Simulation summary

r²SCAN gives Ca2ZnCdAsP (Pm, no. 6) a formation energy of -0.9 eV per atom. optB86b-vdW gives Ru2IrCo2 (R3m) (remark: doubtful: it includes the strain energy of another functional's geometry) a formation energy of 0.1 eV per atom. vdW-DF3-opt1 predicts that TiRh5 (Cmmm, no. 65) (remark: doubtful: it includes the strain energy of another functional's geometry) has a formation energy of -0.4 eV per atom. r²SCAN predicts that Cs2AgCoI6 (P-3m1, no. 164) has a formation energy of -1.0 eV per atom.